With PET-MAD-S 1.6 (machine-learned potential), we obtain for monoclinic Ca6Se3O2 (C2/m, no. 12) (-0.5% (001) biaxial strain) (remark: without LO-TO splitting) a highest optical phonon frequency at Γ of 310 cm-1.

Calculations on orthorhombic InGa2SbAs2 (Imm2, no. 44) with PET-OMAD-S (machine-learned potential) (remark: without LO-TO splitting) yield a highest optical phonon frequency at Γ of 237 cm-1.

Calculations on monoclinic Ba2AuIn3 (Cm, no. 8) with PET-OMat-S (machine-learned potential) (remark: without LO-TO splitting) yield a highest optical phonon frequency at Γ of 133 cm-1.

With GGA-PBEsol, we obtain for hexagonal Ti4CuGaN2 (P-6m2, no. 187) (remark: without LO-TO splitting) a highest optical phonon frequency at Γ of 614 cm-1.

Calculations on hexagonal AgGa (P-6m2, no. 187) with GGA-PBEsol (remark: without LO-TO splitting) yield a highest optical phonon frequency at Γ of 184 cm-1.

Calculations on Ti2Ru3Bi2 (R3m) (on the lattice of Ti2Ru3Sb2) with GGA-PBEsol (remark: without LO-TO splitting) yield a highest optical phonon frequency at Γ of 263 cm-1.

Calculations on orthorhombic ordered FrK3Te1.5Se0.5 (Fmm2, no. 42) with r2SCAN meta-GGA (remark: without LO-TO splitting) yield a highest optical phonon frequency at Γ of 128 cm-1.

Calculations on orthorhombic ordered Ba0.75Ca0.25Se (Cmmm, no. 65) with GGA-PBEsol (remark: without LO-TO splitting) yield a highest optical phonon frequency at Γ of 171 cm-1.